Computed values

r2SCAN meta-GGA predicts that Al₂SiO₅ (space group #2) has a formation energy of -3.1 eV/atom. When Al2SiO5 (phase not stated) is measured, the formation enthalpy is -619.5 kcal/mol (298 K). r2SCAN meta-GGA gives dicalcium silicate (Ca₂SiO₄) (space group #186) a formation energy of -3.1 eV/atom. In experiments on Ca2SiO4 (β, P21/c), the formation enthalpy is -551.5 kcal/mol (298 K). r²SCAN+rVV10 gives La₂NaCsO₄ (space group #2) a formation energy of -2.8 eV/atom. r²SCAN+D4 predicts that SbNH₃Cl₇ (space group #146) has a formation energy of -0.7 eV/atom.